First-principles data

| crystal | symmetry | case | method | computed band gap [eV] |
|---|---|---|---|---|
| Ca2 Hf1 N4 V1 | P2/m | in the Ca2HfTaN4 lattice | PBEsol+DMFT | 0.0 |
| Al1 Cd1 O4 Sc1 | R3m | in the ScZnAlO4 lattice | HSE06 | 4.2 |
| Ca1 Ni1 Rh1 Si2 | I-4m2 | ε_[110] = +2.4%, uniaxial | HSEsol | 0.0 |
| Ag1 Ir1 La2 | R3m | - | r2SCAN+rVV10 | 0.0 |
| Ba3 O2 S1 | P-3m1 | - | TASK | 3.4 |
| La1 O6 Sc3 | R3 | - | DSH | 7.3 |
| As1 Cl2 I1 Zn3 | Pm | - | HSE06 | 2.3 |
| RbPbSbBr6 | P312 | - | DD-r2SCANH | 4.5 |